Computed values

CoCuAl2 in P4/mmm, on the lattice of TiCuAl2 | PBEsol+SOC | electronic density of states near the Fermi level (within about 0.2 eV): 0.668 states/eV per atom | largest atomic spin magnetic moment: 0.383 Bohr magnetons | maximum magnitude of the site-projected orbital moment: 0.039 Bohr magnetons
TaCo2B2 in I4/mmm, (110) biaxial strain, ε = -2.25% | DFT (LDA) | electronic density of states near the Fermi level (within about 0.2 eV): 0.541 states/eV per atom
ScZrN in P-6m2, (11-20) biaxial strain, ε = -0.75% | HSEsol | electronic density of states near the Fermi level (within about 0.2 eV): 0.213 states/eV per atom | E_strain: 1.656 meV per atom | half-trace of the in-plane stress tensor (compression negative): -2.311 GPa
antiperovskite La3InO in Pm-3m | sX-LDA | electronic density of states near the Fermi level (within about 0.2 eV): 0.381 states/eV per atom
VAu4 in I4/mmm | DFT (LDA) | electronic density of states near the Fermi level (within about 0.2 eV): 0.621 states/eV per atom
TiCd2 in P4/nmm | vdW-DF-C09 (remark: doubtful) | electronic density of states near the Fermi level (within about 0.2 eV): 0.595 states/eV per atom
Pd2Cu in I4/mmm | DFT-HSE06 | electronic density of states near the Fermi level (within about 0.2 eV): 0.420 states/eV per atom | mean Fermi speed: 7.285 10⁵ m/s
Hf2Pt3Al in R-3m | DFT-HSE06 | electronic density of states near the Fermi level (within about 0.2 eV): 0.479 states/eV per atom
ScAgGa in P-6m2 | optB88-vdW | electronic density of states near the Fermi level (within about 0.2 eV): 0.752 states/eV per atom | mean Fermi speed: 4.046 10⁵ m/s
WVC2 in R-3m | vdW-DF3-opt1 | electronic density of states near the Fermi level (within about 0.2 eV): 0.530 states/eV per atom | mean Fermi speed: 5.632 10⁵ m/s
LaPt3Cu2 in P6/mmm | r2SCAN+rVV10 | electronic density of states near the Fermi level (within about 0.2 eV): 0.442 states/eV per atom
Mo3Au2 in I4/mmm | r2SCAN+SOC | electronic density of states near the Fermi level (within about 0.2 eV): 0.718 states/eV per atom
HfMoN2 in Pmmn | DFT-PBEsol | electronic density of states near the Fermi level (within about 0.2 eV): 0.520 states/eV per atom
nickel monogermanide in P4/nmm | OFR2 | electronic density of states near the Fermi level (within about 0.2 eV): 0.312 states/eV per atom | mean Fermi speed: 5.794 10⁵ m/s
Mo4AlGeC2 in P-6m2 | DFT (LDA) | electronic density of states near the Fermi level (within about 0.2 eV): 0.549 states/eV per atom
TiNbIn2 in P4/mmm | DFT (LDA) | electronic density of states near the Fermi level (within about 0.2 eV): 0.579 states/eV per atom | mean Fermi speed: 4.246 10⁵ m/s
Sb3GaN2As2 in Amm2 | vdW-DF2 | electronic density of states near the Fermi level (within about 0.2 eV): 0.156 states/eV per atom
Nb2Mo3 in C2/m | rSCAN | electronic density of states near the Fermi level (within about 0.2 eV): 0.547 states/eV per atom
Ti in P6/mmm, -0.75% uniaxial strain along [0001] | DFT (LDA) | electronic density of states near the Fermi level (within about 0.2 eV): 1.041 states/eV per atom | mean Fermi speed: 2.198 10⁵ m/s | E_strain: 0.720 meV per atom | stress along the uniaxial loading direction (positive for tension): -1.806 GPa
ScAuAg in I4mm, -2% uniaxial strain along [110] | DFT-PBEsol | electronic density of states near the Fermi level (within about 0.2 eV): 0.359 states/eV per atom | mean Fermi speed: 5.489 10⁵ m/s | E_strain: 4.487 meV per atom | stress along the uniaxial loading direction (positive for tension): -4.022 GPa
ZrRhCuSn in F-43m | DFT-r2SCAN | electronic density of states near the Fermi level (within about 0.2 eV): 0.257 states/eV per atom | mean Fermi speed: 2.653 10⁵ m/s
Ru2Si in P-62m | BEEF-vdW | electronic density of states near the Fermi level (within about 0.2 eV): 0.800 states/eV per atom
Ba2N2Br in C2/c, under uniaxial strain of -2.4% in the [100] direction, other dimensions fixed | HISS | electronic density of states near the Fermi level (within about 0.2 eV): 0.145 states/eV per atom | E_strain: 3.260 meV per atom | stress along the uniaxial loading direction (positive for tension): -1.778 GPa
Y2AgSn in Amm2 | DFT-r2SCAN | electronic density of states near the Fermi level (within about 0.2 eV): 0.619 states/eV per atom | mean Fermi speed: 3.092 10⁵ m/s | intraband plasma frequency ωp (isotropic average): 2.604 eV | directionally averaged resistivity–mean free path product: 29.91 10⁻¹⁶ Ω m²
Heusler TaNi2Al, at the lattice parameters of TaNi2Ga | DFT (LDA) | electronic density of states near the Fermi level (within about 0.2 eV): 0.554 states/eV per atom | mean Fermi speed: 3.623 10⁵ m/s | largest atomic spin magnetic moment: 0.000 Bohr magnetons
LiZn2GaMg in I-4m2 | DFT-HSE06 | electronic density of states near the Fermi level (within about 0.2 eV): 0.385 states/eV per atom
CuAgZn2 in Fm-3m | revTPSS | electronic density of states near the Fermi level (within about 0.2 eV): 0.238 states/eV per atom | mean Fermi speed: 14.03 10⁵ m/s
TiNb2Pt in P4_2/mmc | DFT-HSE06 | electronic density of states near the Fermi level (within about 0.2 eV): 0.456 states/eV per atom
alpha-iron disilicide | HSEsol | electronic density of states near the Fermi level (within about 0.2 eV): 0.310 states/eV per atom | mean Fermi speed: 3.141 10⁵ m/s
Co2SiGe2 in P-3m1, at the lattice parameters of Co2GaGe2 | DFT-PBEsol | electronic density of states near the Fermi level (within about 0.2 eV): 0.565 states/eV per atom
Zr2PdIn in P4/mmm | r2SCAN+D3(BJ) | electronic density of states near the Fermi level (within about 0.2 eV): 0.743 states/eV per atom | mean Fermi speed: 3.959 10⁵ m/s | intraband plasma frequency ωp (isotropic average): 4.560 eV | in-plane Drude plasma frequency: 4.530 eV | c-axis Drude plasma frequency: 4.618 eV | directionally averaged resistivity–mean free path product: 12.14 10⁻¹⁶ Ω m²
Mo2ZrN in Cmmm | LAK | electronic density of states near the Fermi level (within about 0.2 eV): 0.750 states/eV per atom | mean Fermi speed: 3.365 10⁵ m/s